Computed values

amorphous InGaZnO4 of low density (5.53 g/cm³), O atom (bonded to 2 In and 1 Ga; 2.67 Å from the defect) at an O vacancy holding one H (charge -1; as H on metal; the missing O was bonded to 1 In, 1 Ga and 2 Zn; nearest metals Ga at 1.9 Å, Zn at 2.0 Å, In at 2.2 Å, Zn at 2.7 Å and Ga at 3.5 Å) | r2SCAN (remark: not checked against measurements; a learned potential made the glass; it may ionize in a larger cell; metals trap two of the electrons, and in HSE06 such forms are almost never as stable as charge +1; without the cell's charged background, about 0.2 eV higher per unit of positive charge; with the core hole its sign may differ) | initial-state O 1s binding-energy shift (relative to its element's mean in the defect-free film): 0.15 eV | initial-state O 1s binding-energy shift (relative to the same atom without the defect): -0.02 eV
amorphous Ga2O3, O atom (bonded to 3 Ga; 3.47 Å from the defect) at interstitial H (charge -1; as a hydroxyl; nearest metals Ga at 2.5 Å, Ga at 2.5 Å, Ga at 2.8 Å, Ga at 3.0 Å and Ga at 3.0 Å) | r2SCAN (remark: not checked against measurements; a learned potential made the glass; metals trap two of the electrons, and in HSE06 such forms are almost never as stable as charge +1; includes a lasting rearrangement of the glass; without the cell's charged background, about 0.2 eV higher per unit of positive charge; with the core hole its sign may differ) | initial-state O 1s binding-energy shift (relative to its element's mean in the defect-free film): -0.13 eV | initial-state O 1s binding-energy shift (relative to the same atom without the defect): -0.25 eV
amorphous In-Ga-Zn oxide (In:Ga:Zn = 2:1:2), O atom (bonded to 1 In, 1 Ga and 1 Zn; 2.98 Å from the defect) at an O vacancy holding one H (charge +1; as H on metal; the missing O was bonded to 1 In, 1 Ga and 2 Zn; nearest metals Zn at 2.0 Å, Zn at 2.0 Å, Ga at 2.2 Å, In at 2.9 Å and Zn at 3.1 Å) | r2SCAN (remark: not checked against measurements; a learned potential made the glass; includes a lasting rearrangement of the glass; without the cell's charged background, about 0.2 eV higher per unit of positive charge; with the core hole its sign may differ) | initial-state O 1s binding-energy shift (relative to its element's mean in the defect-free film): 0.17 eV | initial-state O 1s binding-energy shift (relative to the same atom without the defect): -0.24 eV
amorphous indium gallium zinc oxide with an atomic ratio of In:Ga:Zn = 1:1:2, O atom (bonded to 1 In and 2 Ga; to 1 In, 2 Ga and 1 Zn without the defect; 3.00 Å from the defect) at interstitial H (charge +1; as a hydroxyl; nearest metals Zn at 2.3 Å, Zn at 2.6 Å, Zn at 2.6 Å, In at 2.7 Å and In at 2.8 Å) | r2SCAN (remark: not checked against measurements; a learned potential made the glass; without the cell's charged background, about 0.2 eV higher per unit of positive charge; with the core hole its sign may differ) | initial-state O 1s binding-energy shift (relative to its element's mean in the defect-free film): 0.37 eV | initial-state O 1s binding-energy shift (relative to the same atom without the defect): -0.16 eV
amorphous indium gallium zinc oxide with an atomic ratio of In:Ga:Zn = 5:1:3, O atom (bonded to 2 In and 1 Ga; 3.30 Å from the defect) at an O vacancy holding one H (charge +1; as H on metal; the missing O was bonded to 1 Ga and 2 Zn; nearest metals Ga at 1.8 Å, Zn at 2.0 Å, Zn at 2.3 Å, Zn at 2.9 Å and Zn at 3.2 Å) | r2SCAN (remark: not checked against measurements; a learned potential made the glass; without the cell's charged background, about 0.2 eV higher per unit of positive charge; with the core hole its sign may differ) | initial-state O 1s binding-energy shift (relative to its element's mean in the defect-free film): 0.23 eV | initial-state O 1s binding-energy shift (relative to the same atom without the defect): 0.09 eV
amorphous indium gallium zinc oxide with an atomic ratio of In:Ga:Zn = 2:1:3, O atom (bonded to 2 Ga and 1 Zn; 2.95 Å from the defect) at interstitial H (charge -1; as H on metal; nearest metals Ga at 1.6 Å, Ga at 2.0 Å, Zn at 2.6 Å, Zn at 3.1 Å and In at 3.3 Å) | r2SCAN (remark: not checked against measurements; a learned potential made the glass; usually not the lowest form at this charge; without the cell's charged background, about 0.2 eV higher per unit of positive charge; with the core hole its sign may differ) | initial-state O 1s binding-energy shift (relative to its element's mean in the defect-free film): 0.27 eV | initial-state O 1s binding-energy shift (relative to the same atom without the defect): 0.21 eV
amorphous indium gallium zinc oxide with an atomic ratio of In:Ga:Zn = 4:2:3, O atom (bonded to 3 In; 3.03 Å from the defect) at interstitial H (charge -1; as H on metal; nearest metals Zn at 1.6 Å, In at 2.1 Å, In at 2.9 Å, In at 3.0 Å and In at 3.1 Å) | r2SCAN (remark: not checked against measurements; a learned potential made the glass; usually not the lowest form at this charge; without the cell's charged background, about 0.2 eV higher per unit of positive charge; with the core hole its sign may differ) | initial-state O 1s binding-energy shift (relative to its element's mean in the defect-free film): -0.59 eV | initial-state O 1s binding-energy shift (relative to the same atom without the defect): -0.14 eV
amorphous indium gallium zinc oxide with an atomic ratio of In:Ga:Zn = 3:1:2, O atom (bonded to 2 In and 2 Zn; to 2 In and 1 Zn without the defect; 3.66 Å from the defect) at an O vacancy holding one H (charge +1; as H on metal; the missing O was bonded to 2 In and 2 Zn; nearest metals Zn at 1.8 Å, In at 2.1 Å, In at 2.5 Å, Zn at 2.6 Å and In at 3.1 Å) | r2SCAN (remark: not checked against measurements; a learned potential made the glass; without the cell's charged background, about 0.2 eV higher per unit of positive charge; with the core hole its sign may differ) | initial-state O 1s binding-energy shift (relative to its element's mean in the defect-free film): 0.20 eV | initial-state O 1s binding-energy shift (relative to the same atom without the defect): 0.30 eV